{"formula": "Cs4CaNi3F12", "sg": "#166", "xc": "r²SCAN+U", "remark": "the magnetic order is undecided", "net spin moment [μB/atom]": 0.30}
{"formula": "Li2SiN2", "sg": "#164", "xc": "DFT-r2SCAN", "net spin moment [μB/atom]": 0.00}
{"formula": "Li2Fe4O7", "sg": "P1", "xc": "r²SCAN+U", "net spin moment [μB/atom]": 0.00}
{"formula": "BeCoF5", "sg": "C2/c", "xc": "r²SCAN+U", "net spin moment [μB/atom]": 0.00}
{"formula": "Sm3O3I2Cl", "sg": "Cmme", "xc": "DFT-PBE", "remark": "4f moments left out", "net spin moment [μB/atom]": 0.00}
{"formula": "CaEu2H4Br2", "sg": "#139", "xc": "DFT-r2SCAN", "net spin moment [μB/atom]": 1.56}
{"formula": "Li9Fe2Pd9", "sg": "#99", "xc": "DFT-r2SCAN", "remark": "the magnetic order is undecided", "net spin moment [μB/atom]": 0.34}
{"formula": "B19 TiPd", "sg": "#51", "xc": "DFT-PBE", "net spin moment [μB/atom]": 0.00}
{"formula": "TaWC2", "sg": "#166", "xc": "r²SCAN+rVV10", "net spin moment [μB/atom]": 0.00}
{"formula": "Sc4OsCl4", "sg": "#15", "xc": "DFT-r2SCAN", "net spin moment [μB/atom]": 0.00}
{"formula": "Sr2Ni2O5", "sg": "#46", "xc": "DFT-r2SCAN", "remark": "the magnetic order is undecided", "net spin moment [μB/atom]": 0.17}
{"formula": "Mg2CoH6", "sg": "#225", "xc": "DFT-r2SCAN", "net spin moment [μB/atom]": 0.07}